rev-vdW-DF2 predicts that solid Co(C10H20N3S2)3 (C10H20N3S2 has SMILES CCN(CC)C(=S)N=C([S-])N(CC)CC) (molecular crystal, sp. gr. P21/c, Z(primitive) = 4) (remark: this method missed its lab check on differences between like compounds; this functional's sublimation energies depend on the pseudopotentials) has a static sublimation energy (no vibrations) of 264.7 kJ/mol, a sublimation enthalpy at 298 K (estimated as the static energy minus 2RT) of 259.8 kJ/mol, an energy to separate the crystal into unrelaxed molecules of 292.1 kJ/mol and an energy change of a free molecule on relaxing from its shape in the crystal of -27.4 kJ/mol.
r2SCAN+rVV10//rev-vdW-DF2 predicts that SnCl₂ sublimation as Sn₂Cl₄ vapor (2 formula units per gas molecule) (chain structure, space group Pnma, 4 formula units per primitive cell) (remark: the same calculation in rev-vdW-DF2 missed its lab check on differences between like compounds) has a static sublimation energy (no vibrations) of 155.1 kJ/mol and a sublimation enthalpy at 298 K of 150.7 kJ/mol.
PBE0-D4//rev-vdW-DF2 predicts that solid Ti(C12H20N)(C7H7) (C12H20N has SMILES CC(C)(C)c1ccc(C(C)(C)C)[n-]1, C7H7 has SMILES C1=CC=C[CH-]C=C1) (molecular solid, P21/c, 4 f.u. per primitive cell, assumed isostructural with the zirconium analogue) (remark: the same calculation in rev-vdW-DF2 missed its lab check on differences between like compounds) has a static sublimation energy (no vibrations) of 99.0 kJ/mol, a sublimation enthalpy at 298 K (estimated as the static energy minus 2RT) of 94.1 kJ/mol and a D4 dispersion part of the static sublimation energy of 110.4 kJ/mol.
r2SCAN-D4//rev-vdW-DF2 predicts that the sublimation In2(CH2SiMe3)4(OSiMe3)2(s) → In2(CH2SiMe3)4(OSiMe3)2(g) (CH2SiMe3 has SMILES C[Si](C)(C)[CH2-]) (molecular crystal, space group P-1, 2 formula units per primitive cell) (remark: the same calculation in rev-vdW-DF2 missed its lab check on differences between like compounds) has a static sublimation energy (no vibrations) of 138.3 kJ/mol, a sublimation enthalpy at 298 K (estimated as the static energy minus 2RT) of 133.3 kJ/mol and a D4 dispersion part of the static sublimation energy of 108.3 kJ/mol.
PBE0-D4//rev-vdW-DF2 predicts that solid Pd(C10H5F7NO)2 (C10H5F7NO has SMILES [O-]C(=Cc1ccccn1)C(F)(F)C(F)(F)C(F)(F)F) (molecular crystal, space group P21/c, 2 formula units per primitive cell) (remark: the same calculation in rev-vdW-DF2 missed its lab check on differences between like compounds) has a static sublimation energy (no vibrations) of 150.5 kJ/mol, a sublimation enthalpy at 298 K (estimated as the static energy minus 2RT) of 145.5 kJ/mol and a D4 dispersion part of the static sublimation energy of 171.7 kJ/mol.
rev-vdW-DF2 predicts that solid Nb(C9H20N3)(NMe2)4 (C9H20N3 has SMILES CCN=C([N-]C(C)(C)C)N(C)C) (molecular solid, P21/c, 4 f.u. per primitive cell, assumed isostructural with the tantalum analogue) (remark: this method missed its lab check on differences between like compounds; this functional's sublimation energies depend on the pseudopotentials) has a static sublimation energy (no vibrations) of 125.1 kJ/mol, a sublimation enthalpy at 298 K of 122.5 kJ/mol, an energy to separate the crystal into unrelaxed molecules of 129.2 kJ/mol and an energy change of a free molecule on relaxing from its shape in the crystal of -4.1 kJ/mol.
rev-vdW-DF2 gives solid Zr(C16H34N2O2)2 (C16H34N2O2 has SMILES CN(CCN(C)CC([O-])C(C)(C)C)CC([O-])C(C)(C)C) (molecular solid, space group P1̄, 2 f.u. per primitive cell, ordered approximation to the disordered crystal) (remark: this method missed its lab check on differences between like compounds; this functional's sublimation energies depend on the pseudopotentials) a static sublimation energy (no vibrations) of 161.7 kJ/mol, a sublimation enthalpy at 298 K (estimated as the static energy minus 2RT) of 156.8 kJ/mol, an energy to separate the crystal into unrelaxed molecules of 166.2 kJ/mol and an energy change of a free molecule on relaxing from its shape in the crystal of -4.5 kJ/mol.
r2SCAN-D4//rev-vdW-DF2 predicts that the vaporization of 1/2 Nb₂I₁₀(s) as NbI₅(g) (molecular crystal, SG P1̄, 1 f.u./primitive cell) (remark: the same calculation in rev-vdW-DF2 missed its lab check on differences between like compounds) has a static sublimation energy (no vibrations) of 104.6 kJ/mol and a sublimation enthalpy at 298 K of 99.8 kJ/mol.